Simulation summary

formula & symmetry & method & remark & formation energy per atom [eV per atom] \\
\hline
CuCo3 & P-6m2, no. 187 & PBEsol & - & 0.07 \\
Ga3AlNa4P4H4 & Cm, no. 8 & PBEsol & - & -0.39 \\
Ga4In2Te3S3 & Cm, no. 8 & HSE06+D3(BJ) & doubtful: it includes the strain energy of another functional's geometry & -0.53 \\
Sn3Sb2Se6 & P-31m & PBEsol & - & -0.30 \\
Ta4SeS7 & R3m & r2SCAN & doubtful: it includes the strain energy of another functional's geometry & -1.14 \\
HgCd2SSe2 & I-4m2, no. 119 & PET-MAD-S 1.6 (machine-learned potential) & - & -0.61 \\
Cu4InGaAl2S8 & Amm2 & PBEsol & - & -0.69 \\
Ba5V5O14 & P-3m1 & PBEsol & doubtful & -2.76 \\